First-principles data

Q: What does GGA-PBE give for CdAlTlTe4 (space group I-4, no. 82) (remark: doubtful)?
A: The mean electron mass is 0.36 electron masses.

Task: estimate the PBE+D3(BJ) result for AlB3N3P (space group Pmm2, no. 25) (remark: doubtful).
Answer: mean electron mass 0.57 electron masses

Task: estimate the r²SCAN result for HfZrTiSiO8 (space group P2, no. 3) (-2% (100) biaxial strain) (remark: doubtful).
Answer: mean electron mass 1.11 electron masses

Q: What does GGA-PBE give for Ba3SrZr2Pb2O12 (space group I4mm)?
A: The mean electron mass is 0.22 electron masses.